Computed values

An O atom (bonded to 1 In, 1 Ga and 2 Zn; 3.01 Å from the defect) at interstitial H (charge -1; as a hydroxyl; nearest metals Zn at 2.4 Å, In at 2.6 Å, In at 3.0 Å, Ga at 3.2 Å and Ga at 3.2 Å) in amorphous InGaZnO4 of low density (5.24 g/cm³) was studied in HSE06 on r2SCAN geometries (remark: such values missed their lab check; a learned potential made the glass; metals trap two of the electrons, and in HSE06 such forms are almost never as stable as charge +1; includes a lasting rearrangement of the glass; the sign means little, as η is near 1), where its ¹⁷O C_Q equals -2.64 MHz.

the gas-phase dissociation SnCl2(PMe3) → SnCl(PMe3) + Cl was studied in PBE0-D3(BJ)//ωB97X-D3(BJ) (remark: not checked against measurements), where its BDE at 0 K equals 3.98 eV.

Within r2SCAN ΔSCF, an O atom (neighbours Ga at 1.89 Å (which has 5 O), Zn at 1.97 Å (4 O), In at 2.02 Å (4 O); 3.06 Å from the defect) at an O vacancy holding two H (charge 0; as two H on metals; the missing O was bonded to 2 In, 1 Ga and 1 Zn; nearest metals In at 1.6 Å, Ga at 1.8 Å, Zn at 2.7 Å, In at 3.3 Å and Ga at 3.8 Å) in amorphous InGaZnO_x (In/Ga/Zn molar ratio 1/3/2) (remark: not checked against measurements; a learned potential made the glass; the structure isn't a minimum in HSE06; includes a lasting rearrangement of the glass) is found to have an O 1s core-level binding energy shift relative to the O average in the defect-free film of -0.43 eV.

GaMe3 adsorbed on bare W(110) (coverage 0.88 per nm², reacted: split into GaCH3 (on W) and 2 × CH3 (on W), 2 Ga-C bonds opened) was studied in rev-vdW-DF2 (remark: the same calculation in r2SCAN+rVV10 missed its lab check; other products may be lower), where its reactive adsorption energy from the gas (negative if exothermic) equals -3.68 eV.